We ran ωB97M(2)//PBE0-D3(BJ) on the gas-phase reaction NbF5(OMe2) → NbF5 + Me2O (remark: not checked against measurements) and found that its bond-breaking enthalpy at 298 K is 100.0 kJ/mol. We ran ωB97M-V//PBE0-D3(BJ) on the gas-phase reaction Ru(C6H6)(dmbd) → Ru(dmbd) + C6H6 (dmbd: 2,3-dimethylbutadiene) (remark: not checked against measurements; unsure, as CCSD(T) disagrees) and found that its bond-breaking enthalpy at 298 K is 296.2 kJ/mol, its ΔG (298 K, 1 bar) is 242 kJ/mol, its ΔG (500 K, 1 bar) is 205 kJ/mol and its ΔG (700 K, 1 bar) is 169 kJ/mol. We ran ωB97M(2)//PBE0-D3(BJ) on the gas-phase reaction Ag(hfac)(py) → Ag(hfac) + pyridine (hfac: hexafluoroacetylacetonato, py: pyridine) (remark: not checked against measurements) and found that its bond-breaking enthalpy at 298 K is 122.3 kJ/mol. When the gas-phase reaction Ru(acnac)3 → Ru(acnac)2 + acnac (acnac: 4-methylamino-3-penten-2-onato) is calculated with PBE0-D3(BJ) (remark: not checked against measurements), the bond-breaking enthalpy at 298 K is 305.8 kJ/mol and the reaction entropy at a temperature of 298 K and a pressure of 1 bar is 233 J/(mol K). We ran ωB97M-V//PBE0-D3(BJ) on the gas-phase reaction Fe(CO)4(NCMe) → Fe(CO)4 + MeCN (NCMe: acetonitrile) (remark: this method missed its lab check; unsure, as CCSD(T) disagrees; a ground state's spin is unsure) and found that its bond-breaking enthalpy at 298 K is 83.3 kJ/mol, its ΔG (298 K, 1 bar) is 32 kJ/mol, its ΔG (500 K, 1 bar) is -5 kJ/mol and its ΔG (700 K, 1 bar) is -42 kJ/mol. When the gas-phase reaction AlMe2(NHMe) → AlMe2 + NHMe is calculated with PBE0-D3(BJ) (remark: not checked against measurements), the bond-breaking enthalpy at 298 K is 402.6 kJ/mol and the reaction entropy at a temperature of 298 K and a pressure of 1 bar is 168 J/(mol K). We ran ωB97M(2)//PBE0-D3(BJ) on the gas-phase reaction RuF → Ru + F (remark: not checked against measurements; spin-orbit coupling is treated only roughly) and found that its bond-breaking enthalpy at 298 K is 406.7 kJ/mol. When the gas-phase reaction Ge(MeCp)2 → Ge(MeCp) + MeCp is calculated with ωB97M-V//PBE0-D3(BJ) (remark: not checked against measurements), the bond-breaking enthalpy at 298 K is 259.5 kJ/mol, the ΔG (298 K, 1 bar) is 201 kJ/mol, the ΔG (500 K, 1 bar) is 159 kJ/mol and the ΔG (700 K, 1 bar) is 118 kJ/mol. We ran ωB97M(2)//PBE0-D3(BJ) on the gas-phase reaction Ru(tBu-amd)2(CO)2 → Ru(tBu-amd)(CO)2 + tBu-amd (tBu-amd: N,N'-di-tert-butylacetamidinato) (remark: not checked against measurements) and found that its bond-breaking enthalpy at 298 K is 349.8 kJ/mol. When the gas-phase reaction Ir(acac)(cod) → Ir(acac) + cod (acac: acetylacetonato, cod: 1,5-cyclooctadiene) is calculated with CCSD(T)//PBE0-D3(BJ) (remark: not checked against measurements), the bond-breaking enthalpy at 298 K is 496.0 kJ/mol. When the gas-phase reaction Si(CF3)Cl3 → SiCl3 + CF3 is calculated with ωB97M-V//PBE0-D3(BJ), the bond-breaking enthalpy at 298 K is 361.0 kJ/mol, the ΔG (298 K, 1 bar) is 305 kJ/mol, the ΔG (500 K, 1 bar) is 265 kJ/mol and the ΔG (700 K, 1 bar) is 227 kJ/mol. When the gas-phase reaction AsMe2(OMe) → AsMe2 + OMe is calculated with ωB97M-V//PBE0-D3(BJ) (remark: not checked against measurements), the bond-breaking enthalpy at 298 K is 293.2 kJ/mol, the ΔG (298 K, 1 bar) is 245 kJ/mol, the ΔG (500 K, 1 bar) is 211 kJ/mol and the ΔG (700 K, 1 bar) is 178 kJ/mol. When the gas-phase reaction ZnHCl → ZnCl + H is calculated with ωB97M-V//PBE0-D3(BJ), the bond-breaking enthalpy at 298 K is 337.7 kJ/mol, the ΔG (298 K, 1 bar) is 303 kJ/mol, the ΔG (500 K, 1 bar) is 280 kJ/mol and the ΔG (700 K, 1 bar) is 256 kJ/mol. When the gas-phase reaction GeMe3(iPr-amd) → GeMe3 + iPr-amd (iPr-amd: N,N'-diisopropylacetamidinato) is calculated with ωB97M(2)//PBE0-D3(BJ) (remark: not checked against measurements), the bond-breaking enthalpy at 298 K is 328.1 kJ/mol. When the gas-phase reaction Ge(NH2)(NMe2)3 → Ge(NH2)(NMe2)2 + NMe2 is calculated with PBE0-D3(BJ) (remark: not checked against measurements), the bond-breaking enthalpy at 298 K is 285.8 kJ/mol and the reaction entropy at a temperature of 298 K and a pressure of 1 bar is 207 J/(mol K). When the gas-phase reaction Te(vinyl)Cl → TeCl + vinyl is calculated with PBE0-D3(BJ) (remark: not checked against measurements; spin-orbit coupling is treated only roughly), the bond-breaking enthalpy at 298 K is 253.8 kJ/mol and the reaction entropy at a temperature of 298 K and a pressure of 1 bar is 158 J/(mol K).